DFT results

At the DFT (r2SCAN) level, CoFe₂ [P-3m1, No. 164] shows a lattice constant a of 4.009 Å, a lattice constant c of 4.922 Å, a density of 8.271 g/cm³, a mean distance to the nearest neighbour of 2.455 Å and a shortest distance between two atoms of 2.454 Å.
According to DFT (r2SCAN), a substitutional Ni impurity at the In site (Ni_In) (11-fold site) in In₃Pt₂ [P-3m1, No. 164] (1 in 18) has a lattice constant a of 4.552 Å, a lattice constant c of 5.524 Å, a mean distance from the doped site to its 11 nearest neighbours of 2.921 Å and a change in volume per atom of -1.448 %.